Simulation summary

Zr6CrAs2 (P-62m, no. 189) / LDA (remark: doubtful: it includes the strain energy of another functional's geometry) / ΔHf -0.64 eV per atom
Y2PdCu3Ga4 (P-4m2, no. 115) / LDA / average DOS within approximately ±0.2 eV of the Fermi level 0.502 states/eV per atom
digallium trisulfide (Ga2S3) (I41md, no. 109), +1% uniaxial strain along [001] / r2SCAN / me* 0.31 mₑ
HfZr2Pt4Ge4 (Immm), at 2 GPa / r2SCAN / a-axis length 4.076 Å / lattice parameter b 6.869 Å / lattice parameter c 13.33 Å / mass density 12.74 g/cm^3 / mean distance to the closest neighbouring atom 2.569 Å / distance from zirconium to the closest atom in its first coordination shell 2.925 Å
Li3NbS2Se2 (Cc, no. 9), Cc order with 53% unlike pairs / PBEsol (remark: doubtful: a label or description may not fit the structure that was computed) / calculated electronic band gap 2.42 eV
ordered Mg0.5Hg0.5SnAs2 (I-4, no. 82) / r2SCAN / single-crystal elastic constant C44 34.62 GPa / νH 0.300 / longitudinal wave velocity of the polycrystalline aggregate 3.952 km s⁻¹ / isotropic aggregate VS 2.113 km s⁻¹ / θD from elastic constants 231.3 K
ScPbIO6 (P312, no. 149), on the lattice of GaPbIO6 / GW (G₀W₀@HSE06) / calculated electronic band gap 4.76 eV
Hg2Zn4S3Se3 (P3m1, no. 156) / PBEsol+D3(BJ) / hole effective mass mh* harmonically averaged over directions 0.214 mₑ
Co3PtNi2 (I41/amd, no. 141), +1.2% biaxial strain in the (001) plane / PET-OMat-S (machine-learned potential) / strain energy 2.197 meV per atom / average in-plane stress (tensile positive) 2.460 GPa
ordered Ba0.5Sr0.5SnSe2 (P2/m, no. 10) / DD-PBE0 / calculated minimum direct band gap 1.521 eV
Cu2CdSnTe4 (Ama2) / SevenNet-l3i5 (machine-learned potential) / ΔHf -0.22 eV per atom
VPt2SSe5 (P3m1), spins alternating (0001) planes / rVV10 / net spin moment 0.00 μB/atom